Rb2P2S6 (Immm)
functional: HSE06 with spin-orbit coupling where it matters, averaged at 300 K, over all directions
average hole effective mass (HSE06): 1.15 m_0

Zn2TiON2 (Cmc21)
functional: HSE06 with spin-orbit coupling where it matters, averaged at 300 K, over all directions
average hole effective mass (HSE06): 1.54 m_0

ZnBe2S3 (Cc)
functional: HSE06 with spin-orbit coupling where it matters, averaged at 300 K, over all directions
average hole effective mass (HSE06): 0.79 m_0

chalcopyrite BeSnAs2 (I-42d)
functional: HSE06 with spin-orbit coupling where it matters, averaged at 300 K, over all directions
average hole effective mass (HSE06): 0.33 m_0